Calculated properties

ordered Hg0.125Zn0.875S0.5Te0.5 (#156), neutral interstitial Cu atom (Cu_i), 48-atom cell, from the pure elements; SCAN+rVV10 (remark: doubtful: it includes the strain energy of another functional's geometry); energy of formation: 0.9 eV